DFT results

PBEsol run on V8Zn (I4/mmm), neutral vacancy on the vanadium sublattice (v_V) (next to 13 V and 1 Zn), zinc-rich, 27 atoms/cell finished: ΔE_f = 2.76 eV
vdW-DF2 run on CoAl6Si2 (P31m), neutral vacancy on the Al sublattice (V_Al) (12-fold site), 27-atom supercell, referenced to the pure elements (remark: doubtful: it includes the strain energy of another functional's geometry) finished: ΔE_f = 0.71 eV
AM05 run on W2RuPt (I4/mmm), neutral antisite Pt on the W sublattice (Pt_W), 32-atom supercell, referenced to the pure elements (remark: doubtful: it includes the strain energy of another functional's geometry) finished: ΔE_f = 0.12 eV
LDA run on BaCu2O3 (Cmmm), neutral O vacancy (3-fold site), 36-atom cell, from the pure elements (remark: doubtful: it includes the strain energy of another functional's geometry) finished: ΔE_f = 2.40 eV
MACE-MPA-0 (machine-learned potential) run on Sr2CaZn3Sn4 (P-4m2), neutral antisite Zn on the Sn sublattice (Zn_Sn) (site 2 of 3), 30-atom supercell, referenced to the pure elements finished: ΔE_f = 0.25 eV
HSE06 run on IrRh7 (Fm-3m), neutral vacancy on the Rh sublattice (V_Rh) (next to 2 Ir and 10 Rh), rhodium-rich, 32 atoms/cell (remark: doubtful: it includes the strain energy of another functional's geometry) finished: ΔE_f = 2.16 eV
PET-MAD-S 1.6 (machine-learned potential) run on MgRh4Zn2In (P4/mmm), neutral vacancy on the Mg sublattice (V_Mg), 32-atom supercell, referenced to the pure elements finished: ΔE_f = 3.19 eV
LDA run on CdI2, neutral I vacancy in a sheet, 36-atom cell, I-rich (remark: doubtful: it includes the strain energy of another functional's geometry) finished: ΔE_f = 2.96 eV
LAK run on Sc2TiPt9 (P4/mmm), neutral vacancy on the Pt sublattice (V_Pt) (site 3 of 4), 24-atom supercell, referenced to the pure elements (remark: doubtful: it includes the strain energy of another functional's geometry) finished: ΔE_f = 1.72 eV
PBEsol run on La2Ir4CuSi3 (P-4m2), neutral vacancy on the Ir sublattice (V_Ir) (site 1 of 3), 30-atom supercell, referenced to the pure elements finished: ΔE_f = 2.78 eV
PBEsol run on Hf4GeSi (I422), neutral vacancy on the Ge sublattice (V_Ge), 24-atom supercell, referenced to the pure elements finished: ΔE_f = 3.66 eV
LDA run on Tl5Te3 (I4/mcm), neutral Tl vacancy (6-fold site), 32-atom cell, Tl-rich (remark: doubtful: it includes the strain energy of another functional's geometry) finished: ΔE_f = 1.49 eV